GGA-PBEsol gives orthorhombic BeZn₄SeTe₄ (space group Imm2) a G_VRH of 27.18 GPa, a Young's modulus E in the Hill approximation of 69.79 GPa, a Voigt-Reuss-Hill Poisson ratio ν_VRH of 0.284, a longitudinal sound velocity vl (polycrystalline) of 4.009 km s⁻¹ and a vt (polycrystal) of 2.203 km s⁻¹. r²SCAN predicts that calcite-type ScBO₃ has a G_VRH of 86.05 GPa, a Young's modulus E in the Hill approximation of 222.0 GPa, a C11 of 350.9 GPa, a C12 of 135.5 GPa, a C13 of 113.4 GPa and a C33 of 213.1 GPa. PET-OMat-S (machine-learned potential) predicts that ZrMn2Ti3Nb3Au3 (space group Cmm2) has a G_VRH of 39.53 GPa, a Young's modulus E in the Hill approximation of 107.4 GPa, a highest Γ-point phonon frequency of the simulation cell of 242.5 cm⁻¹, a MnTiNbAu–ZrTiNbAu mixing energy (P4mm endmembers as reference) of 34.20 meV/atom, a Voigt-Reuss-Hill Poisson ratio ν_VRH of 0.358 and a longitudinal sound velocity vl (polycrystalline) of 4.274 km s⁻¹. optB88-vdW predicts that trigonal CsSrInI₆ (space group P312) (remark: doubtful: it relaxed to a cell whose proportions differ from the given one's by over 8%) has a G_VRH of 2.66 GPa, a Young's modulus E in the Hill approximation of 7.37 GPa, a C11 of 19.99 GPa, a C12 of 14.16 GPa and a C13 of 8.01 GPa. MACE-MPA-0 (machine-learned potential) predicts that YScAs2O8 (space group I-4m2) has a G_VRH of 58.81 GPa, a Young's modulus E in the Hill approximation of 153.7 GPa, a C11 of 215.8 GPa, a C12 of 47.10 GPa, a C13 of 97.59 GPa and a C33 of 326.3 GPa. GGA-PBEsol gives tetragonal KZn₄P₂As (space group P4/mmm) a G_VRH of 18.38 GPa, a Young's modulus E in the Hill approximation of 47.93 GPa, a C11 of 113.5 GPa, a C12 of 13.28 GPa and a C13 of 17.87 GPa. PET-OMat-S (machine-learned potential) gives orthorhombic NbVAl (space group Imma) a G_VRH of 76.99 GPa, a Young's modulus E in the Hill approximation of 197.9 GPa, a Voigt-Reuss-Hill Poisson ratio ν_VRH of 0.285, a longitudinal sound velocity vl (polycrystalline) of 6.541 km s⁻¹, a vt (polycrystal) of 3.585 km s⁻¹ and a Debye temperature from elastic constants of 474.4 K. PET-MAD-S 1.6 (machine-learned potential) gives rhombohedral Ga₇P₂As₃Sb₂ (space group R3m) a G_VRH of 39.19 GPa, a Young's modulus E in the Hill approximation of 97.09 GPa, a C11 of 118.1 GPa, a C12 of 36.09 GPa, a C13 of 28.76 GPa and a C33 of 134.5 GPa.